Computed values

[r2SCAN] Cu2ZnSiS2Te2 (space group C2): effective mass of electrons = 0.17 m₀
[PET-MAD-S 1.6 (machine-learned potential)] Pb₂F₂ClBr (space group #99): volume per atom = 21.6 Å^3/atom